Simulation summary

## monoclinic KCuSnTe3 (P2_1/m)
r²SCAN+rVV10 results
calculated band gap including spin-orbit coupling: 0.00 eV

## monoclinic Rh3Bi2Te2 (P2_1/c)
r²SCAN results
calculated band gap including spin-orbit coupling: 0.00 eV

## cubic Mg3Ir2Si (Fd-3m)
r²SCAN results
calculated band gap including spin-orbit coupling: 0.00 eV

## Nb2AuSn (P4/mmm)
r²SCAN results
calculated band gap including spin-orbit coupling: 0.00 eV

## monoclinic ScPd8Bi2 (C2/m)
r²SCAN results
calculated band gap including spin-orbit coupling: 0.00 eV

## tetragonal Ta5Ir4Pd (P4/mmm)
r²SCAN results
calculated band gap including spin-orbit coupling: 0.00 eV

## rhombohedral AgCd2AtO6 (R3)
HSE06 results
calculated band gap including spin-orbit coupling: 0.00 eV

## monoclinic CuTeSe4 (P2/c)
HSE06 results
calculated band gap including spin-orbit coupling: 0.00 eV